First-principles data

Ag2La2S5SeSr2 (space group Cm) was studied in HSE06 (remark: doubtful: it includes the strain energy of another functional's geometry), where its enthalpy of mixing ΔH_mix from the C2/m end members SrLaAgSe3 and SrLaAgS3 equals 10.88 meV atom⁻¹.
Within PBEsol+D3(BJ), Ag2La2S3Se3Sr2 (space group Cm) (remark: doubtful: it includes the strain energy of another functional's geometry) is found to have an enthalpy of mixing ΔH_mix from the C2/m end members SrLaAgSe3 and SrLaAgS3 of 13.62 meV atom⁻¹.
Sr2La2Ag2Se5S (space group C2/m) was studied in LDA (remark: doubtful: it includes the strain energy of another functional's geometry), where its enthalpy of mixing ΔH_mix from the C2/m end members SrLaAgSe3 and SrLaAgS3 equals 7.966 meV atom⁻¹.